Within RPBE, a 5-atom Pd cluster on Co(0001) (lowest form found, unreacted with the surface) (remark: the same calculation in r2SCAN+rVV10 missed its lab check; a larger cell may hold a lower, longer shape; this method wrongly makes the bulk metal magnetic) is found to have a ΔE per atom relative to bulk metal of 0.04 eV.
Within hybrid DFT (HSE06), near-interface oxygen vacancy in a-SiO2/a-InGaZnO4, structural model 2 (3.2 Å into the amorphous InGaZnO4 from interface 1, at a site bonded to 2 Ga + 1 Zn) (remark: one site in one model; a nearby site is lower; a lower state of another sort isn't counted; not converged with the cell's size; a lower structure may be missing; this method missed its lab check) is found to have an effective U for charge state +1 of -0.48 eV.
An O atom (bonded to 2 In and 2 Zn; 2.70 Å from the defect) at interstitial H (charge +1; as a hydroxyl; nearest metals Zn at 2.5 Å, Zn at 2.6 Å, In at 2.6 Å, In at 2.6 Å and In at 2.8 Å) in amorphous phase of In-Ga-Zn-O with 5:1:6 cation stoichiometry was studied in DFT (r2SCAN) (remark: not checked against measurements; a learned potential made the glass; without the cell's charged background, about 0.2 eV higher per unit of positive charge; with the core hole its sign may differ), where its O 1s binding energy shift in the initial-state approximation, relative to the O mean in the pristine film equals 0.12 eV and its ΔEB(O 1s, initial state) with respect to the same site in the defect-free cell equals -0.08 eV.
Within RPBE, F migration by the vacancy mechanism in rock-salt TiN in Fm-3m (path: the lowest for long-range travel, on N's site, paired with a vacancy of N) (remark: a rival form or path lies close; not checked against measurements) is found to have a ΔP_min, lowest principal value of the transition-state elastic dipole tensor less the orientational average of the ground-state one (P > 0 for expansion) of 3.1 eV, an intermediate principal component of the activation elastic dipole, saddle point minus orientation-averaged ground state (positive if it expands the crystal) of 7.9 eV and a max. principal value of the migration dipole tensor, transition state minus orientational average of the ground state (> 0 for expansion) of 16.3 eV.
Within rev-vdW-DF2, SiCl3N(C(CH3)(NCH3))(CH3) adsorbed on Si-terminated IrSi(011) (axes b < a < c) (remark: a lower, chelated state may have been missed) is found to have a shortest N-Si distance (adsorbate N, surface Si) of 1.93 Å, a maximum C-N bond length within the adsorbate of 1.49 Å, a C–C bond distance in the adsorbate of 1.50 Å, a N–Si bond length in the adsorbate of 1.76 Å and a maximum Si-Cl bond length within the adsorbate of 2.05 Å.
Within HSE06 ΔSCF on r2SCAN geometries, Al on Zr's site next to interstitial F in monoclinic ZrO2 in P21/c (charge -2, on the O site with 3 Zr at 2.05 to 2.16 Å, atom: O with 1 Al at 1.83 Å, 2 Zr at 2.07 to 2.09 Å and 1 F at 2.39 Å, 1.8 Å from the defect) (remark: such values missed their lab check) is found to have an O 1s binding energy shift with respect to the corresponding site in the pristine bulk of -0.34 eV and an O 1s core-level binding energy shift relative to the average over O sites in the perfect crystal of -0.59 eV.
Within B2GP-PLYP-D3(BJ)//ωB97X-D3(BJ), gaseous Nb(NtBu)F2⁻ (singlet, anion of: (tert-butylimido)difluoroniobium) is found to have a singlet–triplet electronic energy gap (ET − ES) of 0.38 eV.
the formation of [TiF6]³⁻ and H2O from [TiF5(H2O)]²⁻ and F⁻ in aqueous solution was studied in ωB97M-V/C-PCM//B3LYP-D4 with no outer waters (remark: the same calculation in ωB97M-V/SMD missed its lab check), where its decadic logarithm of the complexation constant at 25 °C equals 5.3.
Within PBE0-D3(BJ), gaseous ZrCl3(hmds) (hmds: bis(trimethylsilyl)amido) is found to have a min. d(Zr-Cl) (central atom–ligand) of 2.340 Å, a maximum centre–ligand Zr–Cl bond distance of 2.354 Å, a d(Zr-N), centre to ligand of 1.989 Å, an intrinsic atomic orbital charge on the central Zr of 1.31 e and an atoms-in-molecules (AIM) charge of the central Zr atom of 2.38 e.
Within r2SCAN+rVV10, AlMe2Cl adsorbed on α-cristobalite SiO2(101) with 2.4 OSiMe3 and 2.4 OH per nm² (coverage 0.61 per nm², intact) (remark: distant slab atoms move, so it may depend on the cell's size; one of several forms of this termination) is found to have a q_ads (Bader, net) of 0.05 e and an E_vac(after adsorption) − E_vac(before adsorption) of 0.33 eV.
Within DFT (r2SCAN), Ga on N's site in wurtzite GaN in P63mc (net spin 2 μB at charge +2 and 3 μB at charge +1) (remark: the carrier changes its orbital on the way; from an extrapolated curve; such barriers missed their lab check, and real ones can be far lower) is found to have a classical hole-capture energy barrier from the crossing of the configuration-coordinate curves, initial charge +1 of 0.00 eV.
Within ωB97M-V//PBE0-D3(BJ), the gas-phase reaction cyclo[CH2CH2CH2CHCH] → CpH + H2 (remark: not checked against measurements) is found to have a reaction enthalpy at 298 K of 104.1 kJ mol⁻¹.
Within r2SCAN-D4//ωB97X-D3(BJ), the gas-phase ion-pair formation e⁻ + PtMe2(cod) → PtMe(cod)⁺ + CH3⁻ + e⁻ (cod: 1,5-cyclooctadiene) (remark: not checked against measurements) is found to have a 0 K thermochemical threshold energy of 8.92 eV.
Within rev-vdW-DF2, MoF6 adsorbed on a bare CoSi2(111) slab with a Si-Co-Si surface trilayer (coverage 0.91 per nm², reacted: split into MoF4 (on Co and Si) and 2 × F (on Si), 2 Mo-F bonds opened) (remark: not checked against measurements; other products may be lower) is found to have a reactive adsorption energy relative to the gas-phase molecule (negative = exothermic) of -2.73 eV.
Within LDA on r2SCAN+rVV10 geometries, a zero-bias junction of FE Hf0.5Zr0.5O2(001) (Pca2_1) with Ta-terminated TaN(111) on both sides (6 cation planes thick, ordered alloy, rock-salt TaN strained to fit the film, abrupt single-domain model, polarization counted from cubic fluorite) (remark: the same calculation in HSE06 missed its lab check; the film is so thin that its interfaces distort its middle; an electrode reconstructed) is found to have an electron injection barrier at the electrode from which the polarization points away of 0.83 eV, a Schottky barrier for electrons ΦBn (P toward the contact) of 1.36 eV, a p-type Schottky barrier with polarisation pointing away from the interface of 3.21 eV and a Schottky barrier for holes ΦBp (P toward the contact) of 2.68 eV.
Within ωB97M-V//ωB97X-D3(BJ), the gas-phase dissociative ionization e⁻ + CCl2BrI → CCl2Br + I⁺ + 2 e⁻ is found to have a 0 K thermochemical threshold energy of 11.90 eV.
Within DFT (r2SCAN), W self-diffusion along the Σ13 (431)[-111] symmetric tilt grain boundary in bcc W (remark: this method missed its lab check) is found to have a diffusion activation energy along [-111], including any defect formation of 3.31 eV, a diffusion activation energy along [2-57], including any defect formation of 3.31 eV and an activation energy difference relative to bulk diffusion, along the easiest direction of -2.18 eV.
the gas-phase reaction Fe(CO)4(SMe2) → Fe(CO)4 + Me2S was studied in a collision-limit estimate on PBE0-D3(BJ) (remark: not checked against measurements; a ground state's spin is unsure), where its log10 of the upper limit to the high-pressure-limit rate constant (s⁻¹) at 200 °C equals 7.1, its log10 of the upper limit to the high-pressure-limit rate constant (s⁻¹) at 300 °C equals 9.3 and its log10 of the upper limit to the high-pressure-limit rate constant (s⁻¹) at 400 °C equals 10.9.
the gas-phase reaction Ga(OEt)3 → Ga(OH)(OEt)2 + C2H4 was studied in PBE0-D3(BJ), where its modulus of the imaginary harmonic frequency of the transition structure equals 1834 1/cm, its breaking C-H bond length in the transition state equals 1.425 Å, its breaking O-C bond length in the transition state equals 1.846 Å and its TS O-H bond distance (bond being made) equals 1.228 Å.
A Si–O defect pair (Si_Ga–O_i) in InGaZnO4 in #10 (Ga and Zn ordered in rows, charge 0, spin 1/2, about C1 symmetry, nucleus: In with 6 O at 2.14 to 2.26 Å, 3.59 Å from the atom with the most spin) was studied in r2SCAN on HSE06 geometries (remark: this charge is never the stable one; the isotropic part lacks core polarization), where its A_iso(¹¹⁵In) equals 2.37 MHz and its axial hyperfine parameter b for indium-115 (with A∥ = a + 2b) equals 0.38 MHz.
Within HSE06 (partly with r2SCAN force constants) + T-matrix and Boltzmann transport, Sn substituting for Si (Sn_Si) in beta-Si3N4 (neutral, 1e20 defects/cm³, averaged over directions) (remark: the same calculation in r2SCAN missed its lab check; may not be converged in the phonon mesh; this method makes the pure crystal's conductivity far too high) is found to have a phonon thermal conductivity kph at 300 K for a Casimir length of 20 nm of 17.3 W m-1 K-1, a phonon thermal conductivity kph at 300 K for a Casimir length of 100 nm of 30.2 W m-1 K-1 and a phonon thermal conductivity kph at 300 K for a Casimir length of 1000 nm of 45.0 W m-1 K-1.
an isolated pair of neutral Nb and Sb atoms (lowest electronic state found, spin-unrestricted) was studied in scalar-relativistic ωB97M-V (remark: unlike r2SCAN's), where its Nα − Nβ at R = 0.4 Å equals 0.00, its Nα − Nβ at R = 0.45 Å equals 0.00 and its Nα − Nβ at R = 1.3 Å equals 0.00.
Within DFT (r2SCAN), tetragonal (P42/nmc) HfO2 doped with 12.5 at.% Ti (cation basis) (clamped to the polar phase's (001) plane at 0% biaxial strain, in its own lowest orientation, one quasi-random Hf28Ti4O64 cell) (remark: not checked against measurements; the tetragonal cell is distorted, and is tetragonal only on average) is found to have a pseudocubic short-axis length of 4.990 Å, a second-longest pseudocubic lattice parameter of 5.070 Å and a long-axis lattice parameter of the pseudocubic cell of 5.239 Å.
Pt on Si's site next to interstitial F in diamond cubic Si in Fd-3m (charge +1, Cs but nearly C3v symmetry, local vibrational mode: the only one found about its light atoms, mainly a stretch of Si-F) was studied in DFT (r2SCAN) (remark: further local modes may be missing), where its ν_harm equals 792 1/cm, its harmonic vibrational frequency (64-site supercell, single k-point) equals 810 1/cm and its harmonic wavenumber for ²⁸Si → ³⁰Si substitution at a site 1.63 Å from the F atom of the defect equals 782 1/cm.